Calculated properties

Calculations on the (010) surface of orthorhombic SrTiO3 (strontium titanate) [Ima2] with r²SCAN yield a surface energy of 1.2 J/m².

Calculations on the monoclinic Li3NiIr5Zn (101) surface [Cm] (non-spin-polarized) with GGA-PBEsol yield a surface energy of 2.0 J/m².

Calculations on tetragonal CaZn2Al2 [I4/mmm] with r²SCAN yield a density of 3.94 g/cm³, an energy above competing phases of -36 meV/atom, a cohesive energy of 2.78 eV/atom and a states at Fermi level of 0.34 per eV per atom.

With HSE06, we obtain for (NO)F·3HF [R3] a calculated least direct gap of 5.62 eV.